Calculated properties

With DFT-LDA, we obtain for the cobalt platinum boride Co₂Pt₅B₂ in #164 an atomic volume of 12.3 Å3/atom.
Calculations on the (001) surface plane of cobalt telluride CoTe₃ in #58 (slab: large) with BEEF-vdW, on RPBE's structures yield a ΔE_ads of H* (DFT, BEEF-vdW) of 0.19 eV, a ΔE_ads of S* (DFT, BEEF-vdW) of -0.13 eV and a hydrogen adsorption energy minus sulfur adsorption energy with the BEEF-vdW functional of 0.32 eV.
With the study of adsorption in the RPA (on RPBE's orbitals and r²SCAN's structures), we obtain for the (001) surface plane of Zn₂P₂O₇ in #15 (sites: 1) a ΔE_ads of H₂O at the RPA level of -0.80 eV.
Calculations on AgAlTeSe in #24 with r²SCAN+rVV10 yield a total magnetic moment per atom of 0.00 μB/atom.
Calculations on the (301) surface of Pt8Be in I4/mmm with r²SCAN yield a work function φ of 5.56 eV.
With r²SCAN, we obtain for Sc₃Zr₂CN₄ in #166 a G of 174 GPa and a modulus of elasticity in tension of 414 GPa.
Calculations on the (101̄0) surface plane of Li₁₇N₆H in #157 with r²SCAN yield an ionization potential (IP) of 2.95 eV.
Calculations on the calcium scandium oxide CaScO₂ in #166 with r²SCAN yield a G of 104 GPa and a modulus of elasticity in tension of 255 GPa.
Calculations on Mg6O5(O2) in P-3m1 with r²SCAN yield a formation energy of -2.68 eV/atom.
With r²SCAN, we obtain for the (011) surface of Zr3InN in Cmcm a work function φ of 3.63 eV.
With r²SCAN, we obtain for PtBe in P213 an atomic volume of 11.8 Å3/atom.
With r²SCAN, we obtain for the (101̄0) surface plane of Li-Fe-Ir-Al compound LiFeIr₃Al in #156 a surface energy of 2.54 J/m².
Calculations on the potassium molybdenum oxide K₃Mo₄O₁₂ in #148 with r²SCAN+U yield a formation energy of -2.11 eV/atom.
Calculations on K2Ba5S2 in P-3m1 with r²SCAN+rVV10 yield a total magnetic moment per atom of 0.14 μB/atom.
With GGA-PBEsol, we obtain for the (001) surface of V2ZnN in Cmcm a surface energy of 1.95 J/m².
With r²SCAN, we obtain for the tin oxide Sn₅O₆ in #9 a calculated energy band gap of 2.18 eV.
With HSE, we obtain for Sr₂(AsO₄)Cl in #14 a HSE06 minimum same-k energy spacing from the lowest conduction band to the next near the conduction band minimum (up to 5 eV) of 1.33 eV.
Calculations on the (201̄) surface plane of vanadium telluride V₅Te₄ in #12 (slab: large) with r²SCAN yield a ΔE_H* (r2SCAN) of 0.60 eV.
With r²SCAN+rVV10, we obtain for monoclinic Sr₂CaWO₆ a ρ of 5.99 g/cm^3, an energy relative to the most stable decomposition products of -42 meV atom⁻¹ and a cohesive energy (E_coh) of 6.27 eV/atom.
With r²SCAN, we obtain for SrCuAl3 in I4mm a formation energy of -0.30 eV/atom.
With r²SCAN, we obtain for Mo₃Co₂AsN in #227 a bulk modulus of 279 GPa.
Calculations on ScSbO₄ in #13 with r²SCAN+rVV10 yield an electron DOS mass of 0.59 mₑ, a hole density-of-states effective mass of 6.19 mₑ, a minimum energy separation to the next conduction band for states near the CBM of 1.14 eV, a lightest principal electron mass of 0.46 mₑ, a heaviest principal electron mass of 1.08 mₑ and an energy of the lowest opposite-spin conduction state above the conduction band minimum of 0.00 eV.
Calculations on kagome-staircase Mn₃V₂O₈ with r²SCAN+U (remark: the magnetic order is undecided) yield a total magnetic moment per atom of 0.38 μB/atom.
Calculations on Ca15Zn4BeO20 in P1 with r²SCANh yield an energy relative to the most stable decomposition products of 96 meV atom⁻¹.